Relaxed structures from a DFT study of the aqueous cleavage of the Ge-H bond of GeH2(GeH3)-H (a cluster model of germanium) by HF with H3O⁺; 3 further explicit waters, its parts already together

They can include metastable forms and fragments. Learned potentials proposed many of the starting structures.

The reactants' complex (1 F, 2 Ge, 16 H and 4 O atoms, charge +1, singlet), relaxed in B3LYP-D4 in a continuum of water:
23
pbc="F F F"
Ge -1.104 1.54 2.347
Ge -0.198 2.183 0.18
H -1.305 2.186 -0.896
F 2.747 -1.241 -0.608
O 1.52 -0.743 -2.57
O 1.221 -1.428 1.424
O -1.102 -0.749 -1.947
O -1.031 -1.809 0.545
H -2.244 0.511 2.186
H -1.668 2.764 3.097
H -0.003 0.901 3.221
H 0.906 1.207 -0.264
H 0.408 3.601 0.247
H 0.196 -1.575 1.037
H 2.191 -0.999 -1.498
H 1.748 0.142 -2.899
H 0.544 -0.719 -2.368
H 1.846 -1.331 0.636
H 1.243 -0.587 1.917
H -1.47 0.151 -1.941
H -1.649 -1.247 -2.576
H -1.691 -1.352 1.093
H -1.105 -1.408 -0.363

The products' complex (1 F, 2 Ge, 16 H and 4 O atoms, charge +1, singlet), relaxed in B3LYP-D4 in a continuum of water:
23
pbc="F F F"
Ge -0.612 -1.841 0.991
Ge 0.348 -2.575 -1.125
H -3.732 0.888 -1.211
F 1.016 -1.026 -1.883
O 2.646 0.448 -0.172
O 0.73 2.108 0.227
O -0.693 1.192 -1.698
O -0.37 1.71 2.528
H -1.717 -0.813 0.708
H 0.497 -1.209 1.849
H -1.197 -3.07 1.706
H -0.628 -3.043 -2.216
H 1.612 -3.446 -1.065
H -3.496 0.402 -0.673
H 2.223 -0.126 -0.843
H 1.546 1.493 0.128
H 3.421 0.834 -0.611
H 0.306 1.94 1.141
H 0.079 1.792 -0.503
H -1.583 0.899 -1.443
H -0.193 0.372 -1.886
H 0.007 2.274 3.223
H -0.209 0.799 2.827
